Calculated properties

## In<sub>12</sub>Ni<sub>3</sub>Co in Amm2, no. 38
PBEsol results
remark: doubtful: the average over energy may be far from the value at the Fermi level itself, and can even change the other way
density of states N(E) averaged over approximately E<sub>F</sub> ± 0.4 eV: 0.481 states/eV per atom